Computed values

DD-r²SCANH with spin-orbit coupling predicts that KNa2Cu3P2 (space group R-3m) has a calculated E_gap of 1.24 eV. HSE06 hybrid DFT predicts that monoclinic Rb₆Cr₂Se₇ (space group C2, monoclinic) has a calculated E_gap of 1.23 eV. r2SCAN meta-GGA predicts that trigonal Cu₁₈MnIn₉Ga₇HfO₃₆ (space group P3m1, trigonal) has a calculated E_gap of 0.61 eV. HSE06 hybrid DFT predicts that tetragonal BeCoRhO₄ (space group P4₁22, tetragonal) has a calculated E_gap of 2.68 eV. HSE06 hybrid DFT gives rhombohedral Pb₄SF₆ (space group R3̄m, rhombohedral) a calculated E_gap of 2.90 eV. HSE06 hybrid DFT predicts that monoclinic CrSnO₄F₂ (space group C2/m, monoclinic) has a calculated E_gap of 3.66 eV. r²SCANh predicts that Cu15ZnB16PSe31 (space group P1) has a calculated E_gap of 2.03 eV. r2SCAN meta-GGA gives monoclinic Mg₄PI₅ (space group P2₁/m, monoclinic) a calculated E_gap of 2.75 eV. HSE06 hybrid DFT gives monoclinic Nd₂GaAlO₆ (space group P2₁/c, monoclinic) (remark: 4f levels left out) a calculated E_gap of 6.23 eV. HSE06 hybrid DFT gives monoclinic PbTiSiO₅ (space group C2/c, monoclinic) a calculated E_gap of 3.25 eV. HSE06 hybrid DFT gives monoclinic Pb₁₈PdZr₅Ti₁₂O₅₄ (space group Pm, monoclinic) a calculated E_gap of 2.44 eV. HSE06+D3 predicts that TlNdSe2 (space group R-3m) (remark: 4f levels left out) has a calculated E_gap of 1.45 eV. r2SCAN meta-GGA gives tetragonal Ti₄RuO₂ (space group I4/mmm, tetragonal) a calculated E_gap of 0.00 eV. r2SCAN meta-GGA predicts that trigonal Sc₇Al (space group P3̄m1, trigonal) has a calculated E_gap of 0.00 eV. r2SCAN meta-GGA predicts that tetragonal Y₅Ir₄Ge₁₀ (space group P4/mbm, tetragonal) has a calculated E_gap of 0.00 eV. Experimentally, it has a band gap of 0 eV (tP38 (Co4Sc5Si10 type), a metal, no gap). HSE06 hybrid DFT gives monoclinic BiIn₇Ga₁₆N₂₄ (space group Pm, monoclinic) a calculated E_gap of 1.26 eV.